DFT results

the reaction Co(iPr-dad)2* → Co(iPr-dad)* + iPr-dad* on Si-terminated CoSi2(111) precovered with 2.0 N(CH3)2 per nm² (1.49 nm² cell, iPr-dad: 1,4-diisopropyl-1,4-diazabutadiene) was studied in rev-vdW-DF2 (remark: the barrier may be too high, as the path starts above the reactants' lowest state; DFT didn't follow the whole path), where its Co-N distance in the transition state (breaking bond) equals 2.02 Å, its magnitude of the transition state's imaginary frequency (rigid slab) equals 103 cm-1, its net Bader charge on the adsorbate in the transition state equals -0.60 e and its zero-point correction to the forward barrier equals 0.07 eV.